First-principles data

Formula & System & Method & Remark & In 3d chemical shift in binding energy, referenced to the average of all In sites in the defect-free film [eV] \\
\hline
amorphous InGaZnO4 cooled from the melt at 3 K/ps & In atom (neighbours O at 2.10, 2.11, 2.15, 2.18, 2.19 and 2.26 Å; nearest metal Ga at 2.98 Å), defect-free, quenched sample 7 & r2SCAN ΔSCF & not checked against measurements; a learned potential made the glass & -0.62 \\